| crystal | symmetry | case | functional | remark | result | expt. |
|---|---|---|---|---|---|---|
| CoPd₃ | Pm3̄m, cubic | - | LDA (VWN) | - | DOS near E_F (about ±0.2 eV) 1.723 states/eV per atom; DOS spin polarization near E_F -64.07 %; highest spin moment of any atom 2.067 μB | CoPd3 (phase not stated): ordered moment 1.92 μB (for Co, neutron diffraction) |
| InGaBi₂(001) surface | P4̄m2, tetragonal | 14.3 Å slab | PBEsol | doubtful | DOS near E_F (about ±0.2 eV) 0.284 states/eV per atom | - |
| Hg₃Li(0001) surface | P6₃/mmc, hexagonal | 7.2 Å slab | PBE | doubtful | DOS near E_F (about ±0.2 eV) 0.597 states/eV per atom | - |
| ZrSnTe₄ | P2/m, monoclinic | 2D slab, 1-layer slab | PBE+D3(BJ) | doubtful: the k-mesh, or the interpolation on it, may be too coarse | DOS near E_F (about ±0.2 eV) 0.321 states/eV per atom | - |
| L12 FeNi₃(111) surface | Pm3̄m, cubic | 8.1 Å slab | PBEsol | - | DOS near E_F (about ±0.2 eV) 0.844 states/eV per atom; highest spin moment of any atom 2.904 μB | - |
| CaGe | Cmcm, orthorhombic | - | LDA | - | DOS near E_F (about ±0.2 eV) 0.437 states/eV per atom | - |
| GaTaTe4 | P2/m | - | PBE+D3(BJ) | - | DOS near E_F (about ±0.2 eV) 0.511 states/eV per atom | - |
| ZrTiSi₄(001) surface | P2/c, monoclinic | 4.3 Å slab | PBEsol | - | DOS near E_F (about ±0.2 eV) 0.498 states/eV per atom | - |
| Fe₂CoMn(110) surface | P4/mmm, tetragonal | 7.8 Å slab | r2SCAN | - | DOS near E_F (about ±0.2 eV) 0.821 states/eV per atom; DOS spin polarization near E_F -37.03 %; highest spin moment of any atom 3.532 μB | - |
| Ag₂In₃ | P3̄m1, trigonal | - | r²SCAN+D4 | - | DOS near E_F (about ±0.2 eV) 0.377 states/eV per atom | - |
| ReMoS₂Se₂ | C2/m, monoclinic | 2D slab, 2L | PBE+D3(BJ) | - | DOS near E_F (about ±0.2 eV) 0.413 states/eV per atom | - |
| PtNi2Al3 | Cmmm | (010) surface, 6.2 Å film | PBEsol | - | DOS near E_F (about ±0.2 eV) 0.428 states/eV per atom | - |